Calculated properties

Q: What does r²SCAN-D4//ωB97X-D3(BJ) give for the gas-phase dissociative ionization e⁻ + NbCl5(NMe3) → NbCl5 + NMe3⁺ + 2 e⁻ (remark: not checked against measurements)?
A: The thermochemical reaction threshold ΔE(0 K) is 8.32 eV.

Task: estimate the r²SCAN-D4//ωB97X-D3(BJ) result for the gas-phase dissociative ionization e⁻ + NbCl5(SMe2) → NbCl5⁺ + Me2S + 2 e⁻ (remark: not checked against measurements).
Answer: thermochemical reaction threshold ΔE(0 K) 10.84 eV

Q: What does PBE0-D3(BJ)//ωB97X-D3(BJ) give for the gas-phase dissociative ionization e⁻ + Te(NH2)(NEt2) → Te(NH2)⁺ + NEt2 + 2 e⁻ (remark: not checked against measurements; a ground state's spin is unsure)?
A: The thermochemical reaction threshold ΔE(0 K) is 9.84 eV.

Q: What does ωB97M-V//ωB97X-D3(BJ) give for the gas-phase dissociative ionization e⁻ + RuH(iPr-amd)(CO)2 → RuH(CO)2 + iPr-amd⁺ (rearranged) + 2 e⁻ (iPr-amd: N,N'-diisopropylacetamidinato) (remark: not checked against measurements)?
A: The thermochemical reaction threshold ΔE(0 K) is 9.65 eV.

Q: What does B2GP-PLYP-D3(BJ)//ωB97X-D3(BJ) give for the gas-phase dissociative ionization e⁻ + LaCl3(py) → LaCl2(py)⁺ (rearranged) + Cl + 2 e⁻ (py: pyridine) (remark: not checked against measurements)?
A: The thermochemical reaction threshold ΔE(0 K) is 10.45 eV.

Q: What does B2GP-PLYP-D3(BJ)//ωB97X-D3(BJ) give for the gas-phase dissociative ionization e⁻ + PtCl2(tmeda) → PtCl2⁺ + tmeda + 2 e⁻ (tmeda: tetramethylethylenediamine) (remark: not checked against measurements)?
A: The thermochemical reaction threshold ΔE(0 K) is 14.11 eV.

Q: What does CCSD(T)//ωB97X-D3(BJ) give for the gas-phase dissociative electron attachment e⁻ + BMe2(dmae) → BMe2⁻ + dmae (dmae: 2-dimethylaminoethoxo) (remark: not checked against measurements)?
A: The thermochemical reaction threshold ΔE(0 K) is 5.93 eV.

Q: What does r²SCAN-D4//ωB97X-D3(BJ) give for the gas-phase dissociative ionization e⁻ + LaH(OEt)2 → LaH(OEt)⁺ + OEt + 2 e⁻ (remark: not checked against measurements; a structure keeps a stray imaginary mode)?
A: The thermochemical reaction threshold ΔE(0 K) is 9.62 eV.

Task: estimate the CCSD(T)//ωB97X-D3(BJ) result for dissociative ionization of gaseous Ni(CO)(PF3) by electron impact to give Ni(CO) + PF3⁺ + 2 e⁻ (remark: not checked against measurements; some of this molecule's thresholds have a large triples correction).
Answer: thermochemical reaction threshold ΔE(0 K) 12.96 eV

Task: estimate the CCSD(T)//ωB97X-D3(BJ) result for the gas-phase dissociative ionization e⁻ + MgCl(NEt2) → MgCl⁺ + NEt2 + 2 e⁻ (remark: not checked against measurements).
Answer: thermochemical reaction threshold ΔE(0 K) 10.83 eV

Q: What does PBE0-D3(BJ)//ωB97X-D3(BJ) give for the gas-phase dissociative electron attachment e⁻ + WOCl4(thf) → WCl4(thf)⁻ + O (thf: tetrahydrofuran) (remark: not checked against measurements)?
A: The thermochemical reaction threshold ΔE(0 K) is 3.98 eV.

Q: What does CCSD(T)//ωB97X-D3(BJ) give for the gas-phase dissociative ionization e⁻ + ZnH(NMe2) → ZnH + NMe2⁺ (rearranged) + 2 e⁻ (remark: not checked against measurements)?
A: The thermochemical reaction threshold ΔE(0 K) is 8.94 eV.